First-principles data

SrRhAsF (space group P4/nmm) was studied in r²SCAN, where its Vzz at the As nucleus equals -4.40 ×10²¹ V/m², its ηQ(As) equals 0.00, its magnitude of the As quadrupole coupling constant equals 33.1 MHz, its highest NQR transition frequency for As equals 16.5 MHz, its Vzz at the F nucleus equals 0.79 ×10²¹ V/m² and its ηQ(F) equals 0.00.

Rb2Pu2TiS6 (space group C2/m) was studied in r²SCAN+rVV10, where its Vzz at the Rb nucleus equals -6.01 ×10²¹ V/m², its ηQ(Rb) equals 0.20, its magnitude of the Rb quadrupole coupling constant equals 19.4 MHz, its highest NQR transition frequency for Rb equals 9.76 MHz, its Vzz at the Ti nucleus equals 0.96 ×10²¹ V/m² and its ηQ(Ti) equals 0.69.

Ca3Au8Bi (space group R3m) was studied in r²SCAN, where its Vzz at the Bi nucleus equals 3.77 ×10²¹ V/m², its ηQ(Bi) equals 0.00, its magnitude of the Bi quadrupole coupling constant equals 38.4 MHz and its highest NQR transition frequency for Bi equals 6.41 MHz.

Nb5Ru6Ge (space group Immm) was studied in r²SCAN, where its Vzz at the Ge nucleus equals -2.01 ×10²¹ V/m², its ηQ(Ge) equals 0.31, its magnitude of the Ge quadrupole coupling constant equals 9.54 MHz and its highest NQR transition frequency for Ge equals 1.58 MHz.

Within r²SCAN+U, NaPu2F6 (space group I4/mmm) is found to have a Vzz at the Na nucleus of 0.14 ×10²¹ V/m², a ηQ(Na) of 0.40, a magnitude of the Na quadrupole coupling constant of 0.343 MHz and a highest NQR transition frequency for Na of 0.176 MHz.

Hg2Sb3Cl (space group C2/c) was studied in r²SCAN+rVV10, where its Vzz at the Cl nucleus equals -4.66 ×10²¹ V/m², its ηQ(Cl) equals 0.22, its magnitude of the Cl quadrupole coupling constant equals 9.20 MHz and its highest NQR transition frequency for Cl equals 4.64 MHz.

Sc4Cu2AgGa (space group R-3m) was studied in r²SCAN, where its Vzz at the Ga nucleus equals -0.54 ×10²¹ V/m², its ηQ(Ga) equals 0.00, its magnitude of the Ga quadrupole coupling constant equals 2.22 MHz and its highest NQR transition frequency for Ga equals 1.11 MHz.

Cs6RaBr8 (space group R-3) was studied in r²SCAN+rVV10, where its Vzz at the Cs nucleus equals -2.54 ×10²¹ V/m², its ηQ(Cs) equals 0.95, its magnitude of the Cs quadrupole coupling constant equals 0.211 MHz, its highest NQR transition frequency for Cs equals 0.041 MHz, its Vzz at the Ra nucleus equals 0.99 ×10²¹ V/m² and its ηQ(Ra) equals 0.00.

Within r²SCAN+rVV10, C17H10FN3O2 (space group P-1) is found to have a Vzz at the F nucleus of 27.0 ×10²¹ V/m² and a ηQ(F) of 0.17.

Within r²SCAN, Sr3H5Cl (space group Cmcm) is found to have a Vzz at the Cl nucleus of -1.00 ×10²¹ V/m², a ηQ(Cl) of 0.81, a magnitude of the Cl quadrupole coupling constant of 1.97 MHz and a highest NQR transition frequency for Cl of 1.09 MHz.

Ba4RhS (space group C2/m) was studied in r²SCAN+rVV10, where its Vzz at the Rh nucleus equals 5.47 ×10²¹ V/m², its ηQ(Rh) equals 0.24, its Vzz at the S nucleus equals -1.23 ×10²¹ V/m², its ηQ(S) equals 0.05, its magnitude of the S quadrupole coupling constant equals 2.06 MHz and its highest NQR transition frequency for S equals 1.03 MHz.

BaBSe3 (space group C2/m) was studied in r²SCAN+rVV10, where its Vzz at the Ba nucleus equals -7.19 ×10²¹ V/m², its ηQ(Ba) equals 0.48, its magnitude of the Ba quadrupole coupling constant equals 41.1 MHz, its highest NQR transition frequency for Ba equals 21.3 MHz, its Vzz at the B nucleus equals 2.11 ×10²¹ V/m² and its ηQ(B) equals 0.51.

scheelite-type potassium pertechnetate was studied in r²SCAN, where its Vzz at the K nucleus equals -0.80 ×10²¹ V/m², its ηQ(K) equals 0.00, its magnitude of the K quadrupole coupling constant equals 1.17 MHz, its highest NQR transition frequency for K equals 0.586 MHz, its Vzz at the Tc nucleus equals 1.57 ×10²¹ V/m² and its ηQ(Tc) equals 0.00.

La3YIn2 (space group Pmc21) was studied in r²SCAN, where its Vzz at the Y nucleus equals -3.51 ×10²¹ V/m² and its ηQ(Y) equals 0.80.

Within r²SCAN+U, low-temperature tetragonal La2NiO4 is found to have a Vzz at the La nucleus of -14.9 ×10²¹ V/m², a ηQ(La) of 0.28, a magnitude of the La quadrupole coupling constant of 74.1 MHz, a highest NQR transition frequency for La of 15.8 MHz, a Vzz at the Ni nucleus of 10.1 ×10²¹ V/m² and a ηQ(Ni) of 0.08.

Na3Y3US8 (space group R-3m) was studied in r²SCAN, where its Vzz at the Na nucleus equals -0.142 ×10²¹ V/m², its ηQ(Na) equals 0.33, its magnitude of the Na quadrupole coupling constant equals 0.358 MHz, its highest NQR transition frequency for Na equals 0.182 MHz, its Vzz at the Y nucleus equals 2.21 ×10²¹ V/m² and its ηQ(Y) equals 0.33.

SrYSe2F (space group P4/nmm) was studied in r²SCAN, where its Vzz at the F nucleus equals 0.51 ×10²¹ V/m² and its ηQ(F) equals 0.00.

Within r²SCAN+U, Sr2Mn(BO3)2 (space group R-3m) is found to have a Vzz at the Sr nucleus of 8.91 ×10²¹ V/m², a ηQ(Sr) of 0.00, a magnitude of the Sr quadrupole coupling constant of 65.7 MHz, a highest NQR transition frequency for Sr of 11.0 MHz, a Vzz at the Mn nucleus of -1.80 ×10²¹ V/m² and a ηQ(Mn) of 0.01.

Y4Ir3Ga (space group Pmm2) was studied in r²SCAN, where its Vzz at the Ga nucleus equals 8.28 ×10²¹ V/m², its ηQ(Ga) equals 0.55, its magnitude of the Ga quadrupole coupling constant equals 34.3 MHz and its highest NQR transition frequency for Ga equals 18.0 MHz.

Pd4Pt3Zn (space group C2/m) was studied in r²SCAN, where its Vzz at the Zn nucleus equals 1.07 ×10²¹ V/m², its ηQ(Zn) equals 0.24, its magnitude of the Zn quadrupole coupling constant equals 3.17 MHz and its highest NQR transition frequency for Zn equals 0.939 MHz.

ZrTa3Ru4 (space group Pmmm) was studied in r²SCAN, where its Vzz at the Zr nucleus equals -3.55 ×10²¹ V/m², its ηQ(Zr) equals 0.79, its magnitude of the Zr quadrupole coupling constant equals 15.1 MHz and its highest NQR transition frequency for Zr equals 4.14 MHz.

Within r²SCAN+U, Sr2LaCoMnO7 (space group Cm) is found to have a Vzz at the La nucleus of -10.2 ×10²¹ V/m², a ηQ(La) of 0.09, a magnitude of the La quadrupole coupling constant of 50.7 MHz, a highest NQR transition frequency for La of 10.9 MHz, a Vzz at the Co nucleus of 11.9 ×10²¹ V/m² and a ηQ(Co) of 0.05.

Within r²SCAN, BaAg7Al5 (space group Imm2) is found to have a Vzz at the Ba nucleus of 2.58 ×10²¹ V/m², a ηQ(Ba) of 0.43, a magnitude of the Ba quadrupole coupling constant of 14.7 MHz and a highest NQR transition frequency for Ba of 7.60 MHz.

Within r²SCAN, CePt4B (space group P6/mmm) is found to have a Vzz at the B nucleus of -0.38 ×10²¹ V/m², a ηQ(B) of 0.01, a magnitude of the B quadrupole coupling constant of 0.369 MHz and a highest NQR transition frequency for B of 0.185 MHz.